Simulation summary

Pd2AuZn intermetallic [Fm-3m] was studied in r2SCAN meta-GGA, where its CIE L* equals 81, its CIE a* equals -1, its CIELAB b* equals 4 and its colour coordinate C* (CIELAB) equals 4.
Within r2SCAN meta-GGA, Sc2PtAg [P4/mmm] is found to have a CIE L* of 70, a CIE a* of 7, a CIELAB b* of 24 and a colour coordinate C* (CIELAB) of 25.
ZrPd6Au5 [Cmmm] was studied in r2SCAN meta-GGA, where its CIE L* equals 81, its CIE a* equals 0.00, its CIELAB b* equals 0.00 and its colour coordinate C* (CIELAB) equals 0.00.
La4AsSe3 [Pm-3m] was studied in r²SCAN+rVV10, where its CIE L* equals 51, its CIE a* equals -12, its CIELAB b* equals -1 and its colour coordinate C* (CIELAB) equals 12.
Within r2SCAN meta-GGA, YZrTaN3 (yttrium zirconium tantalum nitride) [P21/m] is found to have a CIE L* of 63, a CIE a* of 1, a CIELAB b* of 3 and a colour coordinate C* (CIELAB) of 3.
Nb2VMo2 intermetallic [R-3m] was studied in r2SCAN meta-GGA, where its CIE L* equals 83, its CIE a* equals 0.00, its CIELAB b* equals 1 and its colour coordinate C* (CIELAB) equals 1.
YCoRuSi2 (yttrium cobalt ruthenium silicide) [I-4m2] was studied in r2SCAN meta-GGA, where its CIE L* equals 73, its CIE a* equals 3, its CIELAB b* equals 4 and its colour coordinate C* (CIELAB) equals 6.
Within r2SCAN meta-GGA, LaYCu3 intermetallic [Cmcm] is found to have a CIE L* of 82, a CIE a* of 4, a CIELAB b* of 17 and a colour coordinate C* (CIELAB) of 18.
tantalum(IV) selenide (TaSe2) [P63mc] was studied in r²SCAN+rVV10, where its CIE L* equals 66, its CIE a* equals 11, its CIELAB b* equals 22 and its colour coordinate C* (CIELAB) equals 25.
Ru5Rh intermetallic [Cm] was studied in r2SCAN meta-GGA, where its CIE L* equals 88, its CIE a* equals -2, its CIELAB b* equals -1 and its colour coordinate C* (CIELAB) equals 2.
Ba3Sn2Sb4 [C2/m] was studied in r²SCAN+rVV10, where its CIE L* equals 73, its CIE a* equals -1, its CIELAB b* equals -1 and its colour coordinate C* (CIELAB) equals 2.
TiRh6Ge (titanium rhodium germanide) [P4/mmm] was studied in r2SCAN meta-GGA, where its CIE L* equals 86, its CIE a* equals 0.00, its CIELAB b* equals -1 and its colour coordinate C* (CIELAB) equals 1.
Pd2PtGa8 intermetallic [C2/m] was studied in r2SCAN meta-GGA, where its CIE L* equals 85, its CIE a* equals 1, its CIELAB b* equals 2 and its colour coordinate C* (CIELAB) equals 3.
Rh3AuGa2 intermetallic [P4/mmm] was studied in r2SCAN meta-GGA, where its CIE L* equals 80, its CIE a* equals -4, its CIELAB b* equals 2 and its colour coordinate C* (CIELAB) equals 5.
Within r2SCAN meta-GGA, MgCu2Au6 [C2/m] is found to have a CIE L* of 84, a CIE a* of 8, a CIELAB b* of 13 and a colour coordinate C* (CIELAB) of 16.
ScAg5Zn6 intermetallic [Immm] was studied in r2SCAN meta-GGA, where its CIE L* equals 88, its CIE a* equals 1, its CIELAB b* equals 5 and its colour coordinate C* (CIELAB) equals 5.